Simulation summary

1. trigonal In₃Al₂BN₆ [P31m]: PW91 (remark: doubtful: the cell and its end members may not have kept one structure) formation energy referenced to the P3m1 phases of InAlN₂ and InBN₂ -7.637 meV per atom